Simulation summary

compound; space group; case; theory; average volume per atom [Å^3/atom]
monoclinic VSnMnO6; P2/c; -; HSE06+D3; 10
orthorhombic Sr5GeAs2; Cmc21; non-spin-polarized; r²SCAN; 33